When the (311) surface of α-Sn (Fd-3m) (5.9 Å film, hydrogen-capped) is calculated with PBEsol+D3(BJ) (remark: doubtful: it includes the strain energy of another functional's geometry), the surface energy referenced to the bulk and molecular H₂ is 0.702 J m⁻².
We ran PET-OMat-S (machine-learned potential) on GeSi₅(001) (P2/c, #13) (H-terminated 12.3 Å slab) (remark: doubtful: the cells may differ in a second way, such as a distortion that only some of them made, so their differences needn't come from the stated change) and found that its surface energy referenced to the bulk and molecular H₂ is 0.257 J m⁻².
When SnSiGe₂(010) (Pmc2₁, #26) (H-terminated 21.3 Å slab) is calculated with HSE06 hybrid DFT (remark: doubtful: it includes the strain energy of another functional's geometry), the surface energy referenced to the bulk and molecular H₂ is 0.341 J m⁻².
We ran PBEsol+D3(BJ) on SnGe₄(101) (I4₁/a, #88) (H-terminated 9.9 Å slab) (remark: doubtful: it includes the strain energy of another functional's geometry) and found that its surface energy referenced to the bulk and molecular H₂ is 0.645 J m⁻².